| compound | space group | system | functional | remark | surface energy [J/m²] |
|---|---|---|---|---|---|
| YPt2Sn(10-16) surface | P63/mmc, no. 194 | - | r2SCAN | - | 1.37 |
| K2WO4 | C2/m | (100) surface | r2SCAN+rVV10 | - | 0.37 |
| Zn16Si16Sb31As(110) surface | C2, no. 5 | - | r2SCAN | may be polar | 0.69 |
| Sc5Si6(151) surface | Cmmm, no. 65 | - | r2SCAN | - | 1.23 |
| BaZnAs2O7(110) surface | P21/c, no. 14 | - | r2SCAN | - | 0.64 |
| Cu2ZnGeTe3S(20-1) surface | Cm, no. 8 | - | r2SCAN | - | 0.40 |
| Sn4SI6(10-1) surface | C2/m, no. 12 | - | r2SCAN+rVV10 | - | 0.18 |
| TaVNi(010) surface | Amm2, no. 38 | non-spin-polarized | r2SCAN | - | 2.92 |